Simulation summary

With r2SCAN+rVV10, we obtain for AmCsCl6 in R-3m a theoretical band gap of 0.66 eV. With r2SCAN, we obtain for CrCaBa2O6 in Fm-3m a DOS effective mass m_d* of the conduction band of 2.5 m₀, a N_c at room temperature of 9.9e+19 cm^-3, a ΔE to next CB of 0.59 eV, an effective mass of holes of 2.5 m₀, an effective hole mass for density of states calculations of 8.0 m₀ and a hole effective density of states (Nv) at room temperature of 5.7e+20 cm^-3. With r2SCAN+rVV10, we obtain for C10H8AgClN2 in C2/c a main component V_zz of the EFG tensor at Cl of -5.13 ×10²¹ V/m², an EFG asymmetry parameter η at the Cl site of 0.49, a size of the Cl NMR quadrupolar coupling C_Q of 10.1 MHz and a highest NQR transition frequency for Cl of 5.27 MHz. With r2SCAN, we obtain for Ir5NbMg2B2 in P4/mbm an absorption cross section per particle volume (C_abs/V) for a small sphere immersed in water, 400 to 700 nm of 10 μm²/μm³ and an absorption cross section per particle volume (C_abs/V) for a small sphere immersed in water, 700 to 1350 nm of 4.2 μm²/μm³. With r2SCAN, we obtain for Bi3AlHf2 in P-4m2 a Bader partial charge averaged over Hf sites of 1.32 e, a Bader partial charge averaged over Al sites of 0.31 e and a Bader partial charge averaged over Bi sites of -0.98 e. Calculations on Al12Ni7 in P-1 with r2SCAN yield a mean atomic volume of 13.0 Å³/atom. Calculations on Ru2CaSb3 in Cmcm with r2SCAN yield a mean interband ε″ (800–2500 nm) of 18. With r2SCAN, we obtain for Al5Ag3Ba2 in Ibam a bare intraband plasma frequency ħω_p of 3.27 eV, a minimum unscreened plasma energy over polarizations of 2.82 eV, an energy of the lowest plasmon mode of 11.15 eV, a Q_LSP (−ε′/ε″) at 633 nm of 0.53, a solar absorptivity of the opaque material of 37 % and a daylight transmission at 10 nm thickness of 35 %. With r2SCAN, we obtain for IrCaRbH6 in F-43m an average Bader volume per Rb atom of 22.4 Å^3, an average Bader volume per Ca atom of 15.5 Å^3, an average Bader volume per Ir atom of 19.7 Å^3 and an average Bader volume per H atom of 9.7 Å^3. Calculations on VO2(M2) in C2/m with r2SCAN+U yield an electron occupation of the 3d subshell per vanadium atom of 2.9, a band center ε_3d − E_VBM of occupied V states of -3.46 eV, an electron occupation of the 2p subshell per oxygen atom of 4.9 and a band center ε_2p − E_VBM of occupied O states of -3.84 eV. Calculations on Al4Tb in Imma with r2SCAN yield a second-order elastic constant C11 of 169 GPa, a second-order elastic constant C12 of 44.4 GPa, a second-order elastic constant C13 of 40.9 GPa, a second-order elastic constant C22 of 142 GPa, a second-order elastic constant C23 of 37.8 GPa and a second-order elastic constant C33 of 190 GPa. With r2SCAN, we obtain for Ta2NbRh in P42/mmc (remark: metallic, and in good metals electrons carry most of the heat) a Pugh's ductility index (B/G) of 2.09, a longitudinal sound velocity of 5.26 km/s, a v_t of 2.84 km/s, a mean acoustic wave velocity of 3.17 km/s, a Θ_D of 367 K and a minimum lattice thermal conductivity κ_min of 0.92 W m⁻¹ K⁻¹. With HSE06, we obtain for YMgCrS4 in Imma a theoretical minimum direct band gap of 2.55 eV. Calculations on C20H36N2O4 in P-1 with r2SCAN+rVV10 yield a heat of formation of -0.27 eV/atom. With r2SCAN, we obtain for K3PH6 in Cmc2_1 an effective hole mass parallel to b of 1.3 m₀, a m_h* along c of 3.8 m₀ and a m_h* (∥ a) of 18 m₀. Calculations on ZnBeTe2 in R3m with HSE06 yield a theoretical minimum direct band gap of 3.02 eV, a theoretical E_g (with SOC) of 2.27 eV and a theoretical lowest direct bandgap including spin-orbit interaction of 2.71 eV. Calculations on C9H12F9OP in R3c with r2SCAN+rVV10 yield a m_h* along c of 1.9 m₀. Calculations on Au2Pt4Pd3 in P3m1 with r2SCAN yield an electron occupation of the 4d subshell per palladium atom of 9.3, a normalized first moment of the occupied Pd 4d projected density of states about E_F of -2.46 eV, an electron occupation of the 5d subshell per platinum atom of 8.9, a normalized first moment of the occupied Pt 5d projected density of states about E_F of -3.05 eV, an electron occupation of the 5d subshell per gold atom of 9.7 and a normalized first moment of the occupied Au 5d projected density of states about E_F of -4.15 eV. With r2SCAN+rVV10, we obtain for the 121Sb Mössbauer spectrum of Tl3SbS3 in R3m a chemical isomer shift of antimony with respect to InSb of -3.09 mm/s, a quadrupolar coupling constant at the Sb nucleus of 10.97 mm/s, a main component V_zz of the EFG tensor at Sb of -25.0 ×10²¹ V/m² and an EFG asymmetry parameter η at the Sb site of 0.00. With r2SCAN, we obtain for YbNiIn4 in Cmcm a bulk modulus of 67 GPa. With r2SCAN, we obtain for Zn2Hf2Sc in Cmcm a closest Hf–Zn contact distance of 2.77 Å and a closest Sc–Zn contact distance of 2.89 Å. With r2SCAN, we obtain for PtRuSc2 in P4/mmm a closest Sc–Pt contact distance of 2.80 Å and a closest Sc–Ru contact distance of 2.80 Å. With r2SCAN, we obtain for Co2Yb in Fd-3m a Co–Co nearest-neighbor distance of 2.51 Å and a closest Yb–Co contact distance of 2.95 Å. With r2SCAN, we obtain for SrMgPdGe2 in I-4m2 a second-order elastic constant C11 of 125 GPa, a second-order elastic constant C12 of 35.1 GPa, a second-order elastic constant C13 of 48.6 GPa, a second-order elastic constant C33 of 140 GPa, a second-order elastic constant C44 of 51.2 GPa and a second-order elastic constant C66 of 37.2 GPa.